formula; space group; method; result
rhombohedral Cl₆MoNa; #148; PET-OMat-S (machine-learned potential); lowest optical phonon frequency at Γ (imaginary shown as negative) 52.80 cm^-1
hexagonal Pt₂Si; #189; PET-OMat-S (machine-learned potential); lowest optical phonon frequency at Γ (imaginary shown as negative) 13.11 cm^-1
orthorhombic Cs₂PtS₂; #71; GGA-PBEsol; "lowest optical phonon frequency at Γ (imaginary shown as negative) 47.69 cm^-1; one-third of the trace of the high-frequency dielectric tensor 6.049; long-wavelength refractive index n_∞ averaged over polarisation directions 2.459"
trigonal Cd₂HgTe₄Zn; #156; PET-MAD-S 1.6+D3(BJ) (machine-learned potential); "lowest optical phonon frequency at Γ (imaginary shown as negative) 19.24 cm^-1; mean phonon thermal conductivity κ_ph at a temperature of 300 K 1.764 W/mK; phonon thermal conductivity perpendicular to the c-axis at 300 K 2.015 W/mK; lattice thermal conductivity κ_L along c at 300 K 1.263 W/mK; average κ_L at 300 K (isotopically pure) 1.781 W/mK"